Task: estimate the PBE result for a (100)-oriented surface of ZrSiSe in P4/nmm, tetragonal (film thickness 7.2 Å) (remark: doubtful: it includes the strain energy of another functional's geometry).
Answer: surface energy 1.46 J/m2

Q: What does r2SCAN give for the (11-20) surface of AlBN2 in R3m (7.2 Å film) (remark: doubtful: it includes the strain energy of another functional's geometry)?
A: The surface energy is 1.32 J/m2.

Task: estimate the SevenNet-l3i5 (machine-learned potential) result for a (100)-oriented surface of Ru2GeSi in P21, monoclinic (film thickness 9.6 Å).
Answer: surface energy 1.51 J/m2

Q: What does PBE give for a (001)-oriented surface of Al2Si2O7 in C2/c, monoclinic (film thickness 4.4 Å) (remark: doubtful: it includes the strain energy of another functional's geometry)?
A: The surface energy is 1.39 J/m2.

Task: estimate the PBE result for a (110)-oriented surface of KNaLi2Te2 in Pmma, orthorhombic (film thickness 9.3 Å) (remark: doubtful: it includes the strain energy of another functional's geometry).
Answer: surface energy 0.33 J/m2

Task: estimate the LDA result for a (111)-oriented surface of antifluorite Li2S in Fm-3m, cubic (film thickness 16.4 Å) (remark: doubtful: it includes the strain energy of another functional's geometry).
Answer: surface energy 0.45 J/m2

Q: What does PET-OMat-S (machine-learned potential) give for the (001) surface of TiNiSi2 in Pmmn (9.7 Å film)?
A: The surface energy is 0.98 J/m2.

Task: estimate the MEAM (force field) result for the (11-20) surface of CoPt in R-3m (6.6 Å film).
Answer: surface energy 2.30 J/m2

Task: estimate the vdW-DF-cx result for the (010) surface of Sc2AlN3 in C2/c (4.6 Å film) (remark: doubtful: it includes the strain energy of another functional's geometry).
Answer: surface energy 3.32 J/m2

Q: What does r2SCAN+SOC give for a (100)-oriented surface of Ga3PBi2 in Imm2, orthorhombic (film thickness 6.4 Å) (remark: doubtful: it includes the strain energy of another functional's geometry)?
A: The surface energy is 0.47 J/m2.

Q: What does r2SCAN give for a (110)-oriented surface of TiWRh2 in P4/mmm, tetragonal (film thickness 7.9 Å) (remark: doubtful: it includes the strain energy of another functional's geometry)?
A: The surface energy is 2.61 J/m2.

Task: estimate the PBE result for a (010)-oriented surface of HfZrSi2 in Pmc21, orthorhombic (film thickness 5.3 Å).
Answer: surface energy 2.25 J/m2